| formula | case | method | remark | log10(k/s⁻¹) from the adsorbed state at 400 °C |
|---|---|---|---|---|
| a-HfO2 (6.7 OH/nm²) | reaction MoCl5 → MoCl4* + Cl* at a full inhibitor layer of acetylacetone (enol) (bound by Hacac + OH* → C5H7O2* + H2O; 3.3 per nm²), lateral cell area 1.19 nm², under 10 Pa of gas | transition-state theory on optB88-vdW//r²SCAN+rVV10 | not checked against measurements; an electron may have moved between the precursor and the surface; from a constrained structure, not a true saddle; one patch of a glass that a learned potential made; the adsorbed precursor is ionized, so this holds only at about one per cell; the top may be a constrained point on the way into the layer; the top of the way in, as none of the reaction's own was located; with estimated vibrations | -6.7 |